Simulation summary

r2SCAN gives HfMnAl in Amm2 a total magnetic moment per atom of 0.3 μB per atom.